With HSE06, we obtain for scheelite-type CaSeO4 a theoretical band gap of 5.82 eV.

With GW (G₀W₀@HSE06), we obtain for AgZnGaS3 (Cm) (start: HSE06) a theoretical band gap of 2.38 eV.